Computed values

TiN(111), with a full layer of O in the places of the next N, after adsorbing 9.7 Cl per nm², periodic surface cell, 0.93 nm² in area; r²SCAN+rVV10 (remark: a rebuilt layer, which a real surface needn't reach; from a provisional projection); mean ICOHP of the intact back bonds to N, O before the modification (surface Ti bonded to 1 Cl of the added atoms): -3.48 eV; mean ICOHP of the intact back bonds to N, O after the modification (surface Ti bonded to 1 Cl of the added atoms): -4.00 eV